Relaxed structures from a DFT study of these cases:
- (cyclopentadienyl)tris(dimethylamido)hafnium adsorbed on a full inhibitor layer of benzenethiol (bound by PhSH → C6H5S* + ½ H2; 1.9 per nm²) on bare Ru(0001)
- the reaction HfCp(NMe2)3 → C11H22HfN3* + H* (by C-H scission; HfCp(NMe2)3 = (cyclopentadienyl)tris(dimethylamido)hafnium) at a full inhibitor layer of benzenethiol (bound by PhSH → C6H5S* + ½ H2; 1.9 per nm²) on bare Ru(0001)
- the reaction [C6H5S]* + HfCp(NMe2)3 → NMe2* + [C6H5S]Hf(C5H5)(NMe2)2* (HfCp(NMe2)3 = (cyclopentadienyl)tris(dimethylamido)hafnium) at a full inhibitor layer of benzenethiol (bound by PhSH → C6H5S* + ½ H2; 1.9 per nm²) on bare Ru(0001)
- the reaction HfCp(NMe2)3 → Hf(C5H5)(NMe2)2* + NMe2* (HfCp(NMe2)3 = (cyclopentadienyl)tris(dimethylamido)hafnium) at a full inhibitor layer of benzenethiol (bound by PhSH → C6H5S* + ½ H2; 1.9 per nm²) on bare Ru(0001)
- (cyclopentadienyl)tris(dimethylamido)hafnium adsorbed on a full inhibitor layer of benzenethiol (bound by PhSH → C6H5S* + ½ H2; 1.9 per nm²), less one molecule per cell, on bare Ru(0001)
- the reaction HfCp(NMe2)3 → C11H22HfN3* + H* (by C-H scission; HfCp(NMe2)3 = (cyclopentadienyl)tris(dimethylamido)hafnium) at a full inhibitor layer of benzenethiol (bound by PhSH → C6H5S* + ½ H2; 1.9 per nm²), less one molecule per cell, on bare Ru(0001)

They can include metastable forms and reference structures, such as a clean host or a free molecule. Learned potentials proposed many of the starting structures, and made any amorphous part.

A slab (C29H38HfN3Ru100S3), relaxed in r2SCAN+rVV10 with the first 50 atoms held:
174
Lattice="13.485 0 0 -6.7425 11.6784 0 0 0 30" pbc="T T F"
Ru 0 1.557 6
Ru 2.697 1.557 6
Ru 5.394 1.557 6
Ru 8.091 1.557 6
Ru 10.788 1.557 6
Ru -1.349 3.893 6
Ru 1.348 3.893 6
Ru 4.045 3.893 6
Ru 6.742 3.893 6
Ru 9.439 3.893 6
Ru -2.697 6.229 6
Ru 0 6.229 6
Ru 2.697 6.229 6
Ru 5.394 6.229 6
Ru 8.091 6.229 6
Ru -4.046 8.564 6
Ru -1.349 8.564 6
Ru 1.348 8.564 6
Ru 4.045 8.564 6
Ru 6.742 8.564 6
Ru -5.394 10.9 6
Ru -2.697 10.9 6
Ru 0 10.9 6
Ru 2.697 10.9 6
Ru 5.394 10.9 6
Ru 1.348 0.779 8.126
Ru 4.045 0.779 8.126
Ru 6.742 0.779 8.126
Ru 9.439 0.779 8.126
Ru 12.136 0.779 8.126
Ru 0 3.114 8.126
Ru 2.697 3.114 8.126
Ru 5.394 3.114 8.126
Ru 8.091 3.114 8.126
Ru 10.788 3.114 8.126
Ru -1.349 5.45 8.126
Ru 1.348 5.45 8.126
Ru 4.045 5.45 8.126
Ru 6.742 5.45 8.126
Ru 9.439 5.45 8.126
Ru -2.697 7.786 8.126
Ru 0 7.786 8.126
Ru 2.697 7.786 8.126
Ru 5.394 7.786 8.126
Ru 8.091 7.786 8.126
Ru -4.046 10.121 8.126
Ru -1.349 10.121 8.126
Ru 1.348 10.121 8.126
Ru 4.045 10.121 8.126
Ru 6.742 10.121 8.126
Ru -0.005 1.552 10.23
Ru 2.698 1.562 10.235
Ru 10.797 1.561 10.249
Ru 4.058 3.887 10.247
Ru -2.688 6.228 10.228
Ru 2.691 6.21 10.222
Ru 8.074 6.24 10.233
Ru -1.343 8.566 10.244
Ru 1.33 8.567 10.211
Ru 4.059 8.586 10.236
Ru -5.395 10.895 10.239
Ru -0.005 10.902 10.234
Ru 2.702 10.886 10.25
Ru 5.397 1.574 10.251
Ru 8.087 1.562 10.255
Ru -1.371 3.893 10.263
Ru 1.36 3.893 10.261
Ru 6.748 3.895 10.264
Ru 9.433 3.893 10.256
Ru 0.003 6.229 10.265
Ru 5.397 6.236 10.265
Ru -4.041 8.559 10.251
Ru 6.734 8.576 10.268
Ru -2.697 10.899 10.262
Ru 5.41 10.909 10.273
Ru 2.684 7.793 12.233
Ru 1.359 0.798 12.323
Ru 6.757 0.767 12.27
Ru 9.401 0.763 12.255
Ru 12.107 0.834 12.344
Ru 2.708 3.136 12.342
Ru 5.406 3.122 12.295
Ru -0.007 3.157 12.257
Ru -1.344 5.433 12.276
Ru 1.315 5.417 12.317
Ru 9.481 5.435 12.328
Ru 4.039 5.488 12.314
Ru -2.723 7.769 12.343
Ru 5.353 7.776 12.334
Ru 8.136 7.84 12.295
Ru -4.008 10.124 12.278
Ru -1.326 10.118 12.276
Ru 1.342 10.142 12.345
Ru 4.066 10.129 12.291
Ru 4.1 0.738 12.375
Ru 10.794 3.023 12.364
Ru 8.069 3.07 12.43
Ru 6.69 5.459 12.426
Ru -0.043 7.761 12.362
Ru 6.726 10.152 12.385
N 11.339 1.819 14.144
H 9.701 0.403 14.272
S 4.213 6.842 14.286
C 1.408 6.977 14.332
S -4.03 7.693 14.317
C 2.647 7.713 14.345
C 1.794 0.375 14.395
C 1.525 1.775 14.412
C 8.771 6.041 14.359
C 2.599 9.149 14.36
C -3.561 11.601 14.357
C 4.241 0.878 14.517
C 3.939 2.278 14.459
C 2.59 2.757 14.479
C 7.425 3.501 14.534
C 8.84 3.58 14.504
C 6.652 4.729 14.527
C 9.543 4.857 14.451
C 7.321 5.979 14.459
C 0.148 7.652 14.51
C 0.125 9.081 14.465
C 1.346 9.85 14.491
H 1.452 5.906 14.571
H 3.523 9.682 14.6
H 0.55 2.082 14.734
H -3.364 10.576 14.669
S -6.232 10.839 14.698
H 4.722 2.97 14.754
H -0.835 3.368 14.753
H 10.566 4.91 14.806
H 6.815 6.867 14.817
H -0.795 9.579 14.769
H 5.205 0.562 14.904
C 10.523 0.844 14.873
H 9.382 2.746 14.903
H -0.7 7.113 14.92
H 6.977 2.611 14.964
H 2.389 3.708 14.961
H 5.656 4.724 14.955
H 1.328 10.821 14.974
H 11.155 0.012 15.213
C -1.487 2.601 15.183
H 10.045 1.281 15.765
H 11.244 3.12 15.795
H 5.326 8.832 15.777
H -0.928 1.948 15.867
H -3.826 9.047 16.547
C 5.669 9.016 16.786
H 7.472 7.712 16.897
H -2.377 10.001 16.854
H 1.894 1.636 17.095
H 0.585 2.822 17.091
Hf -6.099 10.811 17.207
C -3.317 9.646 17.305
C 6.803 8.41 17.382
H 4.22 10.508 17.572
C 1.038 2.004 17.669
C 5.091 9.889 17.732
N -4.139 10.756 17.746
N 0.076 0.942 17.942
H -3.047 8.982 18.142
H 11.972 2.306 18.175
H 4.182 0.338 18.361
H 1.423 2.437 18.603
C 12.451 1.469 18.703
C 6.931 8.913 18.697
C -3.455 11.521 18.767
H 11.692 0.708 18.876
C 5.878 9.839 18.91
H 2.639 0.607 19.191
H 7.703 8.653 19.406
H -3.119 10.871 19.589
H -0.703 1.854 19.678
H 5.707 10.397 19.818

A slab (C18H15Ru100S3), relaxed in r2SCAN+rVV10 with the first 50 atoms held:
136
Lattice="13.485 0 0 -6.7425 11.6784 0 0 0 22.5" pbc="T T F"
Ru 0 1.557 6
Ru 2.697 1.557 6
Ru 5.394 1.557 6
Ru 8.091 1.557 6
Ru 10.788 1.557 6
Ru -1.349 3.893 6
Ru 1.348 3.893 6
Ru 4.045 3.893 6
Ru 6.742 3.893 6
Ru 9.439 3.893 6
Ru -2.697 6.229 6
Ru 0 6.229 6
Ru 2.697 6.229 6
Ru 5.394 6.229 6
Ru 8.091 6.229 6
Ru -4.046 8.564 6
Ru -1.349 8.564 6
Ru 1.348 8.564 6
Ru 4.045 8.564 6
Ru 6.742 8.564 6
Ru -5.394 10.9 6
Ru -2.697 10.9 6
Ru 0 10.9 6
Ru 2.697 10.9 6
Ru 5.394 10.9 6
Ru 1.348 0.779 8.126
Ru 4.045 0.779 8.126
Ru 6.742 0.779 8.126
Ru 9.439 0.779 8.126
Ru 12.136 0.779 8.126
Ru 0 3.114 8.126
Ru 2.697 3.114 8.126
Ru 5.394 3.114 8.126
Ru 8.091 3.114 8.126
Ru 10.788 3.114 8.126
Ru -1.349 5.45 8.126
Ru 1.348 5.45 8.126
Ru 4.045 5.45 8.126
Ru 6.742 5.45 8.126
Ru 9.439 5.45 8.126
Ru -2.697 7.786 8.126
Ru 0 7.786 8.126
Ru 2.697 7.786 8.126
Ru 5.394 7.786 8.126
Ru 8.091 7.786 8.126
Ru -4.046 10.121 8.126
Ru -1.349 10.121 8.126
Ru 1.348 10.121 8.126
Ru 4.045 10.121 8.126
Ru 6.742 10.121 8.126
Ru -0.012 1.567 10.232
Ru 2.708 1.562 10.224
Ru 8.094 1.554 10.25
Ru 10.784 1.563 10.244
Ru 9.44 3.893 10.23
Ru -2.683 6.235 10.229
Ru 2.696 6.206 10.227
Ru 8.078 6.234 10.238
Ru 1.336 8.57 10.214
Ru 4.062 8.576 10.238
Ru 6.739 8.558 10.244
Ru -5.393 10.882 10.236
Ru -0.006 10.902 10.246
Ru 5.402 1.573 10.255
Ru -1.352 3.885 10.263
Ru 1.354 3.885 10.27
Ru 4.058 3.885 10.254
Ru 6.752 3.889 10.266
Ru 0.007 6.234 10.265
Ru 5.403 6.229 10.27
Ru -4.04 8.556 10.262
Ru -1.343 8.574 10.251
Ru -2.694 10.905 10.274
Ru 2.701 10.896 10.26
Ru 5.399 10.905 10.267
Ru 2.697 7.782 12.242
Ru 1.335 0.767 12.261
Ru 6.764 0.768 12.28
Ru 9.442 0.772 12.273
Ru 2.696 3.134 12.345
Ru 5.416 3.116 12.292
Ru 10.81 3.087 12.29
Ru -0.047 3.161 12.309
Ru -1.325 5.43 12.274
Ru 1.328 5.427 12.311
Ru 9.503 5.428 12.319
Ru 4.061 5.477 12.33
Ru 5.377 7.759 12.336
Ru 8.129 7.839 12.312
Ru -4.018 10.12 12.304
Ru -1.346 10.14 12.294
Ru 4.041 10.138 12.306
Ru 6.691 10.134 12.339
Ru 12.12 0.742 12.366
Ru 4.093 0.779 12.38
Ru 8.121 3.048 12.417
Ru 6.726 5.436 12.431
Ru -2.729 7.787 12.354
Ru -0.028 7.773 12.35
Ru 1.345 10.149 12.355
C 1.3 2.123 14.34
S 4.296 6.837 14.3
C 1.481 7.016 14.327
S -4.041 7.647 14.331
C 2.734 7.727 14.348
S 6.396 11.489 14.311
C -4.276 11.618 14.344
C 1.237 0.687 14.359
C 9.699 4.81 14.426
C 8.853 5.952 14.362
C 2.712 9.165 14.351
C 3.734 0.609 14.52
C 3.771 2.036 14.493
C 2.559 2.818 14.484
C 7.664 3.336 14.535
C 9.083 3.482 14.465
C 6.825 4.524 14.542
C 7.407 5.814 14.488
C 0.23 7.714 14.496
C 0.239 9.147 14.477
C 1.472 9.885 14.501
H 0.379 2.672 14.57
H 1.502 5.944 14.565
H 3.644 9.684 14.603
H -4.336 10.552 14.593
H 4.679 2.521 14.836
H 9.698 2.663 14.827
H -2.764 4.911 14.777
H -0.67 9.657 14.79
H 6.868 6.66 14.899
H -0.616 7.195 14.931
H 4.554 0.061 14.97
H 7.259 2.427 14.967
H 2.572 3.788 14.967
H 5.824 4.444 14.951
H 1.491 10.868 14.958

A slab (C29H38HfN3Ru100S3), relaxed in r2SCAN+rVV10 with the first 50 atoms held:
174
Lattice="13.485 0 0 -6.7425 11.6784 0 0 0 30" pbc="T T F"
Ru 0 1.557 6
Ru 2.697 1.557 6
Ru 5.394 1.557 6
Ru 8.091 1.557 6
Ru 10.788 1.557 6
Ru -1.349 3.893 6
Ru 1.348 3.893 6
Ru 4.045 3.893 6
Ru 6.742 3.893 6
Ru 9.439 3.893 6
Ru -2.697 6.229 6
Ru 0 6.229 6
Ru 2.697 6.229 6
Ru 5.394 6.229 6
Ru 8.091 6.229 6
Ru -4.046 8.564 6
Ru -1.349 8.564 6
Ru 1.348 8.564 6
Ru 4.045 8.564 6
Ru 6.742 8.564 6
Ru -5.394 10.9 6
Ru -2.697 10.9 6
Ru 0 10.9 6
Ru 2.697 10.9 6
Ru 5.394 10.9 6
Ru 1.348 0.779 8.126
Ru 4.045 0.779 8.126
Ru 6.742 0.779 8.126
Ru 9.439 0.779 8.126
Ru 12.136 0.779 8.126
Ru 0 3.114 8.126
Ru 2.697 3.114 8.126
Ru 5.394 3.114 8.126
Ru 8.091 3.114 8.126
Ru 10.788 3.114 8.126
Ru -1.349 5.45 8.126
Ru 1.348 5.45 8.126
Ru 4.045 5.45 8.126
Ru 6.742 5.45 8.126
Ru 9.439 5.45 8.126
Ru -2.697 7.786 8.126
Ru 0 7.786 8.126
Ru 2.697 7.786 8.126
Ru 5.394 7.786 8.126
Ru 8.091 7.786 8.126
Ru -4.046 10.121 8.126
Ru -1.349 10.121 8.126
Ru 1.348 10.121 8.126
Ru 4.045 10.121 8.126
Ru 6.742 10.121 8.126
Ru 8.1 1.534 10.242
Ru 2.703 1.551 10.234
Ru 5.4 1.557 10.245
Ru 6.745 3.894 10.239
Ru 9.449 3.878 10.225
Ru -2.678 6.24 10.229
Ru 0.017 6.243 10.249
Ru 2.701 6.231 10.242
Ru 5.396 6.222 10.246
Ru 8.076 6.226 10.229
Ru 1.35 8.565 10.221
Ru 4.052 8.573 10.242
Ru 6.734 8.567 10.241
Ru -5.385 10.887 10.24
Ru -2.699 10.9 10.237
Ru -0.008 1.577 10.273
Ru 10.788 1.558 10.265
Ru -1.345 3.876 10.253
Ru 1.353 3.894 10.252
Ru 4.056 3.9 10.252
Ru -4.045 8.566 10.258
Ru -1.354 8.567 10.254
Ru -0.011 10.895 10.253
Ru 2.695 10.889 10.254
Ru 5.388 10.908 10.271
Ru 9.463 5.433 12.243
Ru -1.327 5.485 12.247
Ru 1.382 0.827 12.326
Ru 6.73 0.773 12.258
Ru 9.439 0.755 12.279
Ru 8.081 3.032 12.349
Ru 2.74 3.104 12.256
Ru 5.401 3.121 12.269
Ru 1.343 5.409 12.308
Ru 6.786 5.396 12.343
Ru 5.445 7.731 12.304
Ru -0.025 7.794 12.277
Ru 2.641 7.758 12.334
Ru 8.105 7.792 12.301
Ru -1.377 10.102 12.271
Ru 6.699 10.133 12.303
Ru 4.116 0.83 12.431
Ru 12.181 0.78 12.364
Ru 10.769 3.098 12.355
Ru 0.053 3.197 12.38
Ru 4.09 5.464 12.355
Ru -2.73 7.758 12.351
Ru -4.019 10.091 12.42
Ru 4.039 10.142 12.421
Ru 1.262 10.152 12.401
N 0.84 4.551 14.17
C 7.707 4.977 14.339
C 9.06 5.534 14.346
S -4.183 7.305 14.297
S 6.349 11.393 14.319
C 1.98 1.217 14.446
C 10.205 4.701 14.405
S 4.441 6.707 14.402
C 1.882 7.974 14.388
C 3.303 8.108 14.371
C 1.072 9.195 14.42
C -5.376 11.628 14.382
C 4.232 0.11 14.505
C 3.438 1.296 14.502
C 8.806 2.699 14.474
C 10.15 3.263 14.464
C 7.647 3.522 14.469
H 2.793 3.784 14.502
H -0.783 5.876 14.456
C 3.943 9.408 14.482
C -4.586 10.415 14.484
C -3.168 10.492 14.501
C 1.694 10.485 14.498
C 3.146 10.582 14.517
H -2.365 5.19 14.674
H 8.69 1.676 14.819
H 1.374 2.048 14.765
H 6.714 3.078 14.798
H 6.935 5.559 14.845
H 1.441 7.061 14.759
H 0.057 9.098 14.795
H 5.235 0.164 14.916
H 3.881 2.191 14.92
H 4.937 9.435 14.907
H -5.076 9.535 14.877
H -2.619 9.639 14.886
H 1.126 11.3 14.935
H 3.591 11.484 14.927
H 10.929 2.743 15.018
C 1.951 4.222 15.048
C -0.14 5.196 15.033
H 2.337 5.141 15.516
H -0.749 4.461 15.576
H 5.154 3.843 15.779
H 0.353 5.827 15.789
H 1.644 3.551 15.866
H 6.92 7.658 16.083
H 6.894 9.391 16.35
C 5.167 4.266 16.773
H 7.199 5.18 16.911
C 6.765 8.423 16.853
H 2.837 8.989 16.94
Hf 4.431 6.654 17.003
H 1.167 8.421 16.982
C 6.238 4.987 17.362
N 5.438 8.338 17.441
H 3.144 3.766 17.537
C 2.121 8.404 17.523
H 7.56 8.32 17.606
C 4.101 4.237 17.697
N 2.577 7.032 17.729
H 5.226 10.383 17.885
H 0.597 6.374 18
C 5.216 9.406 18.388
C 1.579 6.31 18.489
H 1.969 8.914 18.485
H 1.831 5.257 18.586
C 5.823 5.421 18.64
C 4.498 4.964 18.844
H 4.257 9.289 18.892
H 6.004 9.425 19.155
H 6.409 6.006 19.332
H 1.46 6.734 19.496
H 3.899 5.142 19.725

A slab (C29H38HfN3Ru100S3), relaxed in r2SCAN+rVV10 with the first 50 atoms held:
174
Lattice="13.485 0 0 -6.7425 11.6784 0 0 0 30" pbc="T T F"
Ru 0 1.557 6
Ru 2.697 1.557 6
Ru 5.394 1.557 6
Ru 8.091 1.557 6
Ru 10.788 1.557 6
Ru -1.349 3.893 6
Ru 1.348 3.893 6
Ru 4.045 3.893 6
Ru 6.742 3.893 6
Ru 9.439 3.893 6
Ru -2.697 6.229 6
Ru 0 6.229 6
Ru 2.697 6.229 6
Ru 5.394 6.229 6
Ru 8.091 6.229 6
Ru -4.046 8.564 6
Ru -1.349 8.564 6
Ru 1.348 8.564 6
Ru 4.045 8.564 6
Ru 6.742 8.564 6
Ru -5.394 10.9 6
Ru -2.697 10.9 6
Ru 0 10.9 6
Ru 2.697 10.9 6
Ru 5.394 10.9 6
Ru 1.348 0.779 8.126
Ru 4.045 0.779 8.126
Ru 6.742 0.779 8.126
Ru 9.439 0.779 8.126
Ru 12.136 0.779 8.126
Ru 0 3.114 8.126
Ru 2.697 3.114 8.126
Ru 5.394 3.114 8.126
Ru 8.091 3.114 8.126
Ru 10.788 3.114 8.126
Ru -1.349 5.45 8.126
Ru 1.348 5.45 8.126
Ru 4.045 5.45 8.126
Ru 6.742 5.45 8.126
Ru 9.439 5.45 8.126
Ru -2.697 7.786 8.126
Ru 0 7.786 8.126
Ru 2.697 7.786 8.126
Ru 5.394 7.786 8.126
Ru 8.091 7.786 8.126
Ru -4.046 10.121 8.126
Ru -1.349 10.121 8.126
Ru 1.348 10.121 8.126
Ru 4.045 10.121 8.126
Ru 6.742 10.121 8.126
Ru 2.704 1.549 10.239
Ru 5.4 1.558 10.242
Ru 4.056 3.896 10.247
Ru 9.446 3.874 10.214
Ru -2.68 6.235 10.229
Ru 2.695 6.23 10.241
Ru 8.074 6.232 10.224
Ru 1.351 8.569 10.223
Ru 4.054 8.574 10.239
Ru 6.741 8.565 10.242
Ru -5.386 10.887 10.24
Ru -2.697 10.899 10.235
Ru 8.104 1.547 10.252
Ru -0.005 1.576 10.275
Ru 10.786 1.551 10.264
Ru -1.341 3.883 10.257
Ru 1.351 3.896 10.253
Ru 6.748 3.889 10.252
Ru 0.01 6.241 10.251
Ru 5.387 6.227 10.258
Ru -4.048 8.565 10.26
Ru -1.353 8.568 10.255
Ru -0.011 10.896 10.258
Ru 2.691 10.897 10.26
Ru 5.389 10.906 10.272
Ru 9.438 5.434 12.222
Ru 1.387 0.819 12.331
Ru 6.724 0.786 12.266
Ru 9.438 0.765 12.293
Ru 2.74 3.108 12.254
Ru 5.398 3.104 12.268
Ru 10.805 3.099 12.34
Ru 1.334 5.41 12.317
Ru 6.724 5.421 12.297
Ru -1.329 5.482 12.256
Ru 4.081 5.464 12.348
Ru 5.442 7.733 12.306
Ru -2.726 7.755 12.344
Ru -0.027 7.79 12.279
Ru 2.642 7.759 12.33
Ru 8.113 7.775 12.312
Ru -1.376 10.1 12.273
Ru 6.699 10.125 12.302
Ru 4.115 0.823 12.441
Ru 12.187 0.771 12.361
Ru 8.064 3.064 12.379
Ru 0.057 3.191 12.376
Ru -4.021 10.084 12.417
Ru 1.264 10.157 12.409
Ru 4.035 10.159 12.426
N 0.9 4.573 14.207
C 8.008 4.718 14.276
C 9.27 5.418 14.323
S -4.129 7.212 14.294
S 6.351 11.38 14.321
H 2.835 3.704 14.404
C 10.471 4.646 14.355
S 4.455 6.698 14.387
C 1.898 7.973 14.387
C 3.318 8.099 14.362
C 1.094 9.197 14.433
C -5.371 11.592 14.385
C 4.236 0.061 14.507
C 1.991 1.177 14.456
C 3.45 1.25 14.517
C 9.19 2.555 14.487
C 10.472 3.217 14.485
C 7.974 3.296 14.518
H 7.098 5.299 14.49
C 3.963 9.394 14.478
C -4.588 10.373 14.482
C -3.168 10.446 14.495
C 1.721 10.483 14.508
C 3.174 10.571 14.527
H -2.119 5.186 14.601
H -0.602 5.997 14.658
H 1.456 7.059 14.748
H 9.153 1.522 14.818
H 1.387 2.008 14.78
H 0.079 9.102 14.811
H 5.242 0.106 14.913
H 3.898 2.138 14.944
H 11.321 2.723 14.949
H 7.08 2.835 14.919
H 4.959 9.413 14.898
H -5.081 9.493 14.871
H -2.621 9.589 14.875
H 1.158 11.302 14.946
C 2.046 4.175 15.004
H 3.632 11.457 14.955
C 0.022 5.25 15.16
H 5.368 3.917 15.539
H 2.513 5.063 15.457
H -0.604 4.537 15.713
H 1.762 3.505 15.83
H 0.613 5.792 15.912
H 6.958 7.767 16.039
H 6.856 9.485 16.383
C 5.397 4.28 16.559
H 7.367 5.331 16.675
C 6.776 8.491 16.842
Hf 4.53 6.596 16.967
H 1.166 8.124 17.034
H 2.792 8.806 16.967
C 6.443 5.038 17.15
H 3.443 3.605 17.372
N 5.46 8.319 17.435
C 4.376 4.126 17.522
C 2.127 8.173 17.562
H 7.582 8.392 17.584
N 2.681 6.836 17.762
H 5.144 10.338 17.935
H 0.76 6.054 18.121
C 5.187 9.348 18.412
C 6.056 5.368 18.468
H 1.955 8.674 18.525
H 2.09 5.011 18.629
C 1.767 6.047 18.559
C 4.773 4.811 18.695
H 4.237 9.168 18.915
H 6.632 5.95 19.171
H 5.975 9.388 19.178
H 4.205 4.894 19.609
H 1.674 6.452 19.577

A slab (C18H15Ru100S3), relaxed in r2SCAN+rVV10 with the first 50 atoms held:
136
Lattice="13.485 0 0 -6.7425 11.6784 0 0 0 22.5" pbc="T T F"
Ru 0 1.557 6
Ru 2.697 1.557 6
Ru 5.394 1.557 6
Ru 8.091 1.557 6
Ru 10.788 1.557 6
Ru -1.349 3.893 6
Ru 1.348 3.893 6
Ru 4.045 3.893 6
Ru 6.742 3.893 6
Ru 9.439 3.893 6
Ru -2.697 6.229 6
Ru 0 6.229 6
Ru 2.697 6.229 6
Ru 5.394 6.229 6
Ru 8.091 6.229 6
Ru -4.046 8.564 6
Ru -1.349 8.564 6
Ru 1.348 8.564 6
Ru 4.045 8.564 6
Ru 6.742 8.564 6
Ru -5.394 10.9 6
Ru -2.697 10.9 6
Ru 0 10.9 6
Ru 2.697 10.9 6
Ru 5.394 10.9 6
Ru 1.348 0.779 8.126
Ru 4.045 0.779 8.126
Ru 6.742 0.779 8.126
Ru 9.439 0.779 8.126
Ru 12.136 0.779 8.126
Ru 0 3.114 8.126
Ru 2.697 3.114 8.126
Ru 5.394 3.114 8.126
Ru 8.091 3.114 8.126
Ru 10.788 3.114 8.126
Ru -1.349 5.45 8.126
Ru 1.348 5.45 8.126
Ru 4.045 5.45 8.126
Ru 6.742 5.45 8.126
Ru 9.439 5.45 8.126
Ru -2.697 7.786 8.126
Ru 0 7.786 8.126
Ru 2.697 7.786 8.126
Ru 5.394 7.786 8.126
Ru 8.091 7.786 8.126
Ru -4.046 10.121 8.126
Ru -1.349 10.121 8.126
Ru 1.348 10.121 8.126
Ru 4.045 10.121 8.126
Ru 6.742 10.121 8.126
Ru -0.009 1.561 10.232
Ru 2.7 1.557 10.223
Ru 5.4 1.559 10.247
Ru 4.045 3.885 10.241
Ru 9.443 3.88 10.219
Ru -2.677 6.233 10.23
Ru 2.697 6.215 10.23
Ru 8.076 6.238 10.234
Ru 1.347 8.563 10.225
Ru 4.057 8.572 10.238
Ru 6.747 8.57 10.238
Ru -5.388 10.887 10.241
Ru -2.696 10.904 10.247
Ru 8.102 1.549 10.256
Ru 10.778 1.549 10.258
Ru -1.356 3.896 10.263
Ru 1.357 3.89 10.259
Ru 6.747 3.893 10.264
Ru -0.002 6.235 10.26
Ru 5.382 6.226 10.258
Ru -4.045 8.572 10.264
Ru -1.346 8.569 10.253
Ru -0.006 10.898 10.258
Ru 2.688 10.895 10.271
Ru 5.388 10.9 10.272
Ru 9.445 5.456 12.244
Ru 1.366 0.842 12.318
Ru 6.737 0.795 12.275
Ru 9.435 0.762 12.298
Ru 12.184 0.772 12.347
Ru 0.003 3.138 12.276
Ru 2.704 3.143 12.284
Ru 5.41 3.116 12.27
Ru 10.814 3.1 12.348
Ru 1.337 5.4 12.28
Ru 6.731 5.436 12.298
Ru -1.281 5.462 12.312
Ru 2.652 7.735 12.31
Ru 5.426 7.72 12.31
Ru -2.717 7.785 12.342
Ru -0.03 7.783 12.293
Ru 8.125 7.794 12.327
Ru -1.367 10.11 12.278
Ru 6.7 10.131 12.31
Ru 4.107 0.837 12.4
Ru 8.074 3.087 12.366
Ru 4.061 5.453 12.367
Ru -4.019 10.121 12.422
Ru 1.273 10.136 12.408
Ru 4.031 10.142 12.429
C 8.196 4.809 14.348
C 10.675 4.78 14.339
C 9.445 5.525 14.35
S 4.583 6.666 14.324
S -4.035 7.322 14.294
S 6.335 11.431 14.314
C 1.343 0.075 14.375
C 1.915 1.375 14.423
C 1.972 7.835 14.409
C 3.385 8.005 14.356
C 1.128 9.031 14.447
C 4.196 0.323 14.513
C 3.373 1.491 14.45
C 9.413 2.664 14.501
C 10.675 3.348 14.499
C 8.174 3.379 14.521
C 3.977 9.326 14.488
C 1.705 10.338 14.532
C -4.573 10.558 14.496
C -3.162 10.688 14.526
H -1.885 5.325 14.565
H 7.291 5.373 14.6
C 3.152 10.472 14.55
H 1.55 6.894 14.748
H 9.4 1.628 14.825
H 1.324 2.215 14.771
H 3.788 2.429 14.807
H 0.11 8.902 14.806
H 5.196 0.415 14.923
H 11.538 2.863 14.941
H 4.979 9.372 14.894
H -5.039 9.678 14.925
H -2.582 9.855 14.913
H 7.298 2.918 14.961
H 1.117 11.134 14.977
H 3.58 11.372 14.978
